Calculations on C10H16Cl4N6Pd (P-1) with r2SCAN+SOC yield a SOC-induced valence-band spin splitting of 0.00 meV, a k-linear spin-splitting coefficient of the valence band of 0.00 eV Å, a magnitude of the conduction-band spin splitting of 0.00 meV and a linear spin-splitting coefficient of the conduction band of 0.00 eV Å.
With r2SCAN+SOC, we obtain for double perovskite Ca2InO6Sb a SOC-induced valence-band spin splitting of 0.00 meV, a k-linear spin-splitting coefficient of the valence band of 0.00 eV Å, a magnitude of the conduction-band spin splitting of 0.00 meV and a linear spin-splitting coefficient of the conduction band of 0.00 eV Å.
With r2SCAN+SOC, we obtain for Br7K2RbSn2 (Imm2) a SOC-induced valence-band spin splitting of 16 meV and a magnitude of the conduction-band spin splitting of 40 meV.
With r2SCAN+SOC, we obtain for Cl4F6PSb (P4/n) a SOC-induced valence-band spin splitting of 0.00 meV, a k-linear spin-splitting coefficient of the valence band of 0.00 eV Å, a magnitude of the conduction-band spin splitting of 0.00 meV and a linear spin-splitting coefficient of the conduction band of 0.00 eV Å.